Simulation summary

Fe4Ge (space group I4/m) was studied in r2SCAN meta-GGA, where its plasma frequency equals 5.40 eV, its root-mean-square Fermi velocity equals 5.03 ×10⁵ m/s, its ρ·λ equals 10.6 ×10⁻¹⁶ Ω m², its minimum unscreened plasma frequency equals 5.34 eV, its max. plasma freq. equals 5.52 eV and its resistivity × MFP along the best axis equals 9.44 ×10⁻¹⁶ Ω m².
Cu2GaSe4Sr (space group I-42m) was studied in r2SCAN meta-GGA, where its electron occupation of the 3d subshell per copper atom equals 9.7, its occupied Cu 3d band centre relative to EF equals -2.23 eV, its electron occupation of the 4s subshell per gallium atom equals 1.0, its occupied Ga 4s band centre relative to EF equals -7.74 eV, its electron occupation of the 4p subshell per gallium atom equals 1.8 and its electron occupation of the 4p subshell per selenium atom equals 4.8.
Within r2SCAN meta-GGA, Mg3Ga (space group Pm-3m) is found to have a single-crystal elastic constant C11 of 75.5 GPa, a single-crystal elastic constant C12 of 32.9 GPa and a single-crystal elastic constant C44 of 29.7 GPa.
Cs2NdTbTe4 (space group P-3m1) was studied in r2SCAN+rVV10, where its energy offset between the first and second valence bands equals 0.00 eV.
Mg2Pt3O8 (space group C2/m) was studied in r2SCAN meta-GGA, where its hole band mass in a direction inclined at 2° to [001] equals 1.4 m0, its hole effective mass along the b axis equals 2.1 m0 and its hole effective mass mh* at 2° from the (100) normal equals 3.1 m0.
Within r2SCAN+rVV10 shifted to the HSE06 gap, K4NpSe8Y3 (space group R-3m) is found to have a calculated absorption onset energy minus bandgap of 0.05 eV, a threshold energy for direct absorption of 10 per micrometer of 4.04 eV, a direct contribution to the absorption coefficient at 589 nm of 0.91 per μm and a maximum theoretical PV efficiency for a 0.5-micrometer-thick absorber (direct absorption only) of 19.6 %.
Within r2SCAN meta-GGA, Ti4BiSb (space group I4mm) is found to have a bare conduction-electron plasma energy Ep of 2.12 eV, a lowest bare plasma energy over all polarisations of 1.00 eV, a first (lowest) plasmon energy of 17.06 eV, a solar absorptivity of the opaque material of 48 %, a T_vis of a 10 nm film of 33 % and a width of the hyperbolic region of 0.00 eV.
Within r2SCAN meta-GGA, NNi2Ta4 (space group Fd-3m) is found to have a cell volume per atom of 14 Å^3/atom.